DFT results

formula	symmetry	case	functional	remark	result
SiTeI	C2/m	Se substituting for Te, 8.33% Se	r2SCAN+D3(BJ)	doubtful: the k-mesh, or the interpolation on it, may be too coarse	lattice parameter along the a axis 15.09 angstrom; b 3.886 angstrom; c-axis lattice parameter 7.979 angstrom; ΔV_atom/V_atom -0.559 %
rhombohedral Al5 As7 Ga2	R3m, rhombohedral	neutral missing arsenic atom (V_As) (site 2 of 7), 42 atoms per supercell, pure elements as reference	PET-OMat-S (machine-learned potential)	-	E_f 2.95 eV
tetragonal Au1 Hf1 In1	I4/mmm, tetragonal	neutral indium-on-hafnium antisite (In_Hf), cell size N_atoms = 30	r2SCAN meta-GGA	-	DOS near EF (about ±0.4 eV) 0.346 states/eV per atom
tetragonal Cu3 Pt1	I4/mmm, tetragonal	lithium substitutional on copper (Li_Cu) (site 2 of 2), substitution level 1/24	HSE06 hybrid DFT	-	DOS near EF (about ±0.4 eV) 0.236 states/eV per atom
orthorhombic Ca1 Ir1 Sr2	Pnma, orthorhombic	-	HISS	-	DOS near EF (about ±0.4 eV) 0.431 states/eV per atom
monoclinic In3 S1 Se2	C2/m, monoclinic	-	HSE06+D3(BJ)	-	computed largest spacing between adjacent energy levels near the Fermi level 1.825 eV; computed E_LUMO − E_HOMO 1.825 eV
(101) tetragonal Ca1 Co1 Sb2 surface	P4/nmm, tetragonal	film thickness 7.8 Å	HISS	-	DOS near EF (about ±0.2 eV) 0.247 states/eV per atom; spin polarisation in the vicinity of the Fermi level 43.23 %; maximum local spin moment 2.239 μB
tetragonal Ca1 In1 N1 Sr2	P4/mmm, tetragonal	barium substitutional on strontium (Ba_Sr), substitution level 1/12	optB88-vdW	doubtful: it includes the strain energy of another functional's geometry	substitutional energy 0.37 eV
Ir1 Ti1	-	(010)-oriented film, thickness ≈ 8 Å, indexed as {110} in the underlying tetragonal cell, Co substituted for the outermost Ir	DFT (PBEsol)	-	DOS near EF (about ±0.2 eV) 1.190 states/eV per atom
tetragonal Np1 Sb2 Y1	P4/mmm, tetragonal	-	DFT (PBEsol)	-	lowest Γ-point phonon frequency excluding acoustic modes (imaginary reported as negative) 57.09 1/cm
(001) orthorhombic Au1 Pd2 Zr2 surface	Cmcm, orthorhombic	film thickness 7.3 Å	BEEF-vdW	doubtful: it includes the strain energy of another functional's geometry	surface energy per unit area 1.42 J m⁻²
orthorhombic Cu5 Pd6 V1	Cmmm, orthorhombic	-	PET-OMat-S (machine-learned potential)	-	lowest Γ-point phonon frequency excluding acoustic modes (imaginary reported as negative) 89.33 1/cm
D022 TaPd3	I4/mmm	Re substituting for Pd (site 2 of 2), 6.67% Re	r2SCAN+SOC	-	DOS near EF (about ±0.4 eV) 0.522 states/eV per atom
trigonal Mo2 N6 V3 Zr1	P3m1, trigonal	neutral missing vanadium atom (Va_V) (site 2 of 3), cell size N_atoms = 48	r2SCAN meta-GGA	-	DOS near EF (about ±0.4 eV) 0.510 states/eV per atom
(10-10) hexagonal C1 Sb1 Ti2 surface	P6_3/mmc, hexagonal	film thickness 8.3 Å	r2SCAN meta-GGA	-	computed energy gap 0.00 eV
TiFeCoGa	F-43m	neutral Fe vacancy, 32-atom cell	DFT (PBEsol)	-	DOS near EF (about ±0.4 eV) 0.512 states/eV per atom
Sn3Ge2S2Se8	Cm	sheet, 1 layer	rVV10	doubtful	E_vac − E_VBM 6.03 eV
(11-20) trigonal ordered In0.5Ga1.5NAs surface	P3m1, trigonal	film thickness 3.6 Å	HSE03	doubtful: it includes the strain energy of another functional's geometry	surface energy per unit area -0.11 J m⁻²
rhombohedral O12 Sc6 Te1	R-3, rhombohedral	yttrium substitutional on scandium (Y_Sc), substitution level 1/12	DFT (PBEsol)	-	computed largest spacing between adjacent energy levels near the Fermi level 3.477 eV; computed E_LUMO − E_HOMO 3.477 eV
orthorhombic Nb1 S6 Se2 W3	Imm2, orthorhombic	neutral missing tungsten atom (V_W) (next to 3 S and 3 Se), 24 atoms per supercell, pure elements as reference	r2SCAN+D3(BJ)	-	E_f 5.28 eV
cubic Ni1 Ru1 Sc2	Fm-3m, cubic	-	HSE06 hybrid DFT	-	DOS near EF (about ±0.2 eV) 0.306 states/eV per atom; ⟨vF⟩ 5.431 10⁵ m/s
tetragonal Ag1 Pt9 V2	P4/mmm, tetragonal	iridium substitutional on platinum (Ir_Pt) (site 1 of 4), substitution level 1/18	PBEsol+DMFT	-	maximum PM-phase persistent d-shell moment 0.739 μB; maximum equal-time d-shell moment 1.982 μB
(001) tetragonal Si1 Ti1 Zr1 surface	I4/mmm, tetragonal	film thickness 22.0 Å	HSE12s	doubtful: it includes the strain energy of another functional's geometry	surface energy per unit area 1.86 J m⁻²
tetragonal Fe4 P2 Sc1	P4_2/mnm, tetragonal	platinum substitutional on iron (Pt_Fe), substitution level 1/16	MACE-MPA-0 (machine-learned potential)	-	substitutional energy 0.05 eV
rhombohedral Al6 As7 Ga1	R3, rhombohedral	neutral missing arsenic atom (V_As) (site 2 of 3), cell size N_atoms = 56	HSE06+SOC	-	computed largest spacing between adjacent energy levels near the Fermi level 1.001 eV; net magnetic moment of the simulation cell (spin only) 0.998 μB; maximum local spin moment 0.234 μB; largest orbital moment magnitude on any atom 0.000 μB
(001) monoclinic Ge1 Ni1 V1 surface	P2_1/m, monoclinic	film thickness 6.7 Å	r2SCAN meta-GGA	-	DOS near EF (about ±0.2 eV) 0.629 states/eV per atom
Pt2B	P63/mmc	Hf substituting for Pt, 1 in 16	HSE06 hybrid DFT	-	DOS near EF (about ±0.4 eV) 0.285 states/eV per atom
rhombohedral Al5 Ga1 In1 P7	R3m, rhombohedral	neutral phosphorus-on-aluminum antisite (P_Al) (site 3 of 5), 42 atoms per supercell, pure elements as reference	SevenNet-0 (machine-learned potential)	-	E_f 1.89 eV
(001) orthorhombic In5 Ni1 Pd6 surface	Immm, orthorhombic	film thickness 12.9 Å	r2SCAN meta-GGA	-	mean distance to the closest neighbouring atom 2.714 angstrom; separation of the film's two opposite outermost atomic planes 11.38 angstrom; minimum atomic pair distance r_min 2.651 angstrom
TaTe5	Cmcm	-	rVV10	-	lowest Γ-point phonon frequency excluding acoustic modes (imaginary reported as negative) 24.72 1/cm
F6 Mn1 Na1 Rb2	-	(100)-oriented film, thickness ~12 Å, Cl replacing the outermost F atoms	HSE06 hybrid DFT	-	maximum local spin moment 3.618 μB
trigonal Au1 Cu2 Sn3	P-3m1, trigonal	aluminum substitutional on tin (Al_Sn) (site 2 of 3), substitution level 1/18	HSE06 hybrid DFT	-	substitutional energy -0.16 eV